* CaMg3O4 (Cmmm): PET-OMAD-S (machine-learned potential) bulk modulus 139 GPa
* TaNbRh2In (Cmcm): PET-OMat-S (machine-learned potential) bulk modulus 144 GPa
* TlMgGaI2Br4 (C2, No. 5): PET-OMAD-S+D3(BJ) (machine-learned potential) bulk modulus 23 GPa
* Ir2Si (Fm-3m, No. 225): DFT-LDA bulk modulus 288 GPa
* CuGaTeS (Cc, No. 9): PET-MAD-S 1.6 (machine-learned potential) bulk modulus 64 GPa
* PdAg2Ga (Fmmm): PET-OMat-S (machine-learned potential) bulk modulus 100 GPa
* Li2SnPbBr6 (Pm, No. 6): DFT (PBEsol) bulk modulus 10 GPa
* ordered YSb0.25As0.75 (Pm-3m, No. 221): DFT (PBEsol) bulk modulus 78 GPa
* Sr3ZnO (Pm-3m, No. 221): hybrid DFT (HSE06) bulk modulus 37 GPa
* RuGa2 (Fddd, No. 70): DFT (r2SCAN) bulk modulus 181 GPa
* WIr2Rh (Cmcm): DFT (PBEsol) bulk modulus 365 GPa
* TiSn2Se6 (P-31m): HSE06+D3(BJ) bulk modulus 41 GPa
* V3AuCu (I4mm): PET-OMat-S (machine-learned potential) bulk modulus 169 GPa
* MgScCuZn (F-43m, No. 216): HISS bulk modulus 75 GPa
* BaPbW2O6 (Fm-3m, No. 225): DFT (PBEsol) bulk modulus 214 GPa
* YPd4Ag (F-43m, No. 216): PET-OMat-S (machine-learned potential) bulk modulus 122 GPa
* CuPtAg4 (C2/m, No. 12): EAM (force field) bulk modulus 138 GPa
* LiCd2InTe3Se (Cm, No. 8): PET-MAD-S 1.6+D3(BJ) (machine-learned potential) bulk modulus 35 GPa
* ordered Hf0.5Zr0.5Al (Amm2, No. 38): PET-OMAD-S (machine-learned potential) bulk modulus 104 GPa
* KAuO (I4/mmm, No. 139): HISS bulk modulus 34 GPa
* SrAl2S4 (I422, No. 97): DFT (r2SCAN) bulk modulus 40 GPa
* Al5P4Sb (Imm2): DFT (PBEsol) bulk modulus 78 GPa
* ScTaO4 (I-4m2, No. 119): DFT-LDA bulk modulus 188 GPa
* ScAgAl (Amm2, No. 38): DFT (PBEsol) (remark: doubtful: it relaxed to a cell whose proportions differ from the given one's by over 8%) bulk modulus 92 GPa